compound  space group  case  functional  remark  result  experiment
Zn2Ge3Pb3O8  P4mm  -  rev-vdW-DF2  doubtful: the gap is so narrow that the bands may be inverted  hole effective mass (harmonic mean over directions) 0.805 m₀  -
ordered Ge0.5Si0.5O2  C2221  -  DFT (PBE)  -  hole effective mass (harmonic mean over directions) 2.646 m₀  -
zirconium germanate (ZrGeO4)  Pmn21  -1.5% biaxial strain in the (100) plane  DFT (r2SCAN)  -  hole effective mass (harmonic mean over directions) 1.751 m₀; E_strain 6.362 meV per atom; average in-plane stress (tensile positive) -5.938 GPa  -
Zr3SiO8  P2/m  -  DFT (PBEsol)  -  hole effective mass (harmonic mean over directions) 2.040 m₀  -
W3MoS4Se4  P3m1  -  DFT (PBEsol)  -  hole effective mass (harmonic mean over directions) 0.759 m₀  -
InGa2B2As5  I-4m2  -  DFT (PBEsol)  doubtful: the gap is so narrow that the bands may be inverted  hole effective mass (harmonic mean over directions) 0.089 m₀  -
HfTiZr2O8  Immm  -  RPBE  -  hole effective mass (harmonic mean over directions) 2.202 m₀  -
ordered Na0.5Li0.5Cl  P4/mmm  -  DFT-LDA  -  hole effective mass (harmonic mean over directions) 1.090 m₀; Hill-averaged shear modulus GH 21.21 GPa; Hill-averaged Young's modulus 52.90 GPa; elastic modulus C11 61.94 GPa; elastic modulus C12 28.08 GPa  -
Y2BiSbO7  Imma  -  DFT (PBE)  doubtful  hole effective mass (harmonic mean over directions) 1.848 m₀  -
LiH4CoO4  P-1  -  r²SCAN+rVV10  -  hole effective mass (harmonic mean over directions) 5.077 m₀  -
NaBiSSe  I41md  -  DFT (PBEsol)  -  hole effective mass (harmonic mean over directions) 0.128 m₀  -
GeTiO3  Pm-3m  -  WC  doubtful  hole effective mass (harmonic mean over directions) 1.473 m₀  -
Na2TaNbO6  P4/m  -  DFT (PBE)  doubtful  hole effective mass (harmonic mean over directions) 1.762 m₀  -
Sr2HfTiO6  Pmm2  -  LDA+U  doubtful  hole effective mass (harmonic mean over directions) 1.253 m₀  -
LiCd5O3F5  R3m  -0.5% biaxial strain in the (0001) plane  DFT (PBEsol)  doubtful  hole effective mass (harmonic mean over directions) 1.739 m₀  -
chalcopyrite-type LiPN2  -  -1.5% biaxial strain in the (001) plane  DFT (PBE)  -  hole effective mass (harmonic mean over directions) 1.387 m₀; E_strain 2.196 meV per atom; average in-plane stress (tensile positive) -2.422 GPa  -
corundum-type gallium oxide  -  -  DFT (PBE)  -  hole effective mass (harmonic mean over directions) 1.405 m₀  -
Cu2ScAlO4  P2/m  -  DFT (PBE)  doubtful  hole effective mass (harmonic mean over directions) 1.348 m₀  -
ordered Cd0.375Zn0.625S  P3m1  -  DFT (r2SCAN)  -  hole effective mass (harmonic mean over directions) 0.638 m₀  -
ordered Mg0.75Cd0.25O  Pm-3m  -  BLYP  doubtful  hole effective mass (harmonic mean over directions) 0.697 m₀  -
Li2BiNbO6  R-3  -  DFT (PBEsol)  -  hole effective mass (harmonic mean over directions) 1.993 m₀  -
tin monosulfide (SnS)  -  sheet  DFT (r2SCAN)  doubtful: it relaxed to a cell whose proportions differ from the given one's by over 8%  hole effective mass (harmonic mean over directions) 0.903 m₀  -
Ga5AlN6  R3  -  DFT (PBE)  -  hole effective mass (harmonic mean over directions) 0.478 m₀  -
MgCd3Zn3Se7  R3m  +4.5% biaxial strain in the (0001) plane  DFT-LDA  -  hole effective mass (harmonic mean over directions) 0.614 m₀; E_strain 29.61 meV per atom; average in-plane stress (tensile positive) 4.062 GPa  -
Cd3In2GeO8  Cm  -  DFT (PBEsol)  doubtful: the gap is so narrow that the bands may be inverted  hole effective mass (harmonic mean over directions) 3.949 m₀  -
ordered CuCl0.5I0.5  P3m1  -  DFT (PBEsol)  -  hole effective mass (harmonic mean over directions) 0.437 m₀  -
InGaAlP3  Cm  -0.5% uniaxial strain along [010]  DFT (PBEsol)  -  hole effective mass (harmonic mean over directions) 0.245 m₀; E_strain 0.206 meV per atom; uniaxial stress (+ tensile, − compressive) -0.574 GPa  -
CdHgIn2Al2O8  Pm  -1.6% biaxial strain in the (001) plane  DFT (PBE)  doubtful  hole effective mass (harmonic mean over directions) 1.912 m₀  -
21R-silicon carbide  R3m  +1.6% biaxial strain in the (0001) plane  DFT (PBE)  -  hole effective mass (harmonic mean over directions) 0.501 m₀; E_strain 9.261 meV per atom; average in-plane stress (tensile positive) 8.639 GPa  unstrained SiC (phase not stated): hole mass = 1 m_e (mean value)
CaGe2O5  P-1  +1.5% uniaxial strain along [010]  DFT (r2SCAN)  -  hole effective mass (harmonic mean over directions) 2.936 m₀  -
NaLiNb2O6  Cmmm  -  DFT (PBE)  doubtful  hole effective mass (harmonic mean over directions) 1.732 m₀  -
Cd4Zn3S7  Imm2  -  DFT (PBE)  -  hole effective mass (harmonic mean over directions) 0.395 m₀  -